Computed values

4H-SiC in P63mc, hexagonal, interstitial carbon, 4H polytype, charge 0, spin 1, about Cs symmetry, nucleus: C with 4 Si at 1.86 to 1.89 Å, 2.77 Å from the atom with the most spin, mean of 2 alike by DFT-HSE06 => smallest-magnitude principal value of the ¹³C hyperfine tensor 10.1 MHz, ¹³C hyperfine tensor eigenvalue with the second-largest absolute value 10.2 MHz, principal ¹³C hyperfine coupling constant of largest magnitude 15.3 MHz, core contribution to A_iso(¹³C) -1.26 MHz